Simulation summary

With rev-vdW-DF2, we obtain for the Hf2ZrTiN4(11-20) surface (P3m1) (t_film = 7.7 Å) a work function Φ of 3.95 eV.
With SevenNet-l3i5 (machine-learned potential), we obtain for the neutral point defect v(Os) in skutterudite LaOs4As12 (34-site supercell, all Δμ = 0 relative to the elemental phases) a ΔEf of 2.06 eV.
Calculations on the Ni2Ga2Al(11-20) surface (P-3m1) (t_film = 4.0 Å) with DFT (LDA) (remark: doubtful: it includes the strain energy of another functional's geometry) yield a surface formation energy of 1.73 J/m^2.
With DFT (LDA), we obtain for a thin film exposing the (100) face of CaRuCuSi2 (thickness ≈ 8 Å, La substituted for the outermost Ca) (remark: doubtful) a DOS near EF (about ±0.2 eV) of 0.543 states/eV per atom.
Calculations on Co2Pt5Ni3 (C2/m) with DFT (r2SCAN) yield a magnetic moment of 0.87 μ_B/atom.
With r²SCAN+D3(BJ), we obtain for a sheet of CdCl2-type CdBr2 (R-3m) (3 layers) a calculated min. direct gap of 3.624 eV. In experiments on bulk CdBr2 (R-3m), the band gap is 4.5 eV.
With DFT (r2SCAN), we obtain for the (100) surface of Ta4Nb5 (I4/mmm) (4.9 Å film) a work function Φ of 3.67 eV.
With hybrid DFT (HSE06), we obtain for the Fe4CoPt2Ni(110) surface (P4mm) (t_film = 5.7 Å) (remark: doubtful) a spin polarization near EF of -7.53 %.
Calculations on the IrPTe(001) surface (P21/c) (t_film = 6.0 Å) with vdW-DF-C09 (remark: doubtful: it includes the strain energy of another functional's geometry) yield a surface formation energy of 1.31 J/m^2.
Calculations on the Nb2CoSi2(010) surface (C2/m) (t_film = 5.5 Å) with DFT (r2SCAN) yield a surface formation energy of 2.88 J/m^2.
Calculations on the point defect Lu(La) (next to 4 Ag and 8 Si) in La2AgSi3 (Fmmm) (on 1 of 8 sublattice sites) with r²SCAN+SOC yield a DOS near EF (about ±0.4 eV) of 0.365 states/eV per atom.
Calculations on Zr2Si (I4/mcm) with DFT (PBEsol) yield a DOS near EF (about ±0.4 eV) of 0.594 states/eV per atom.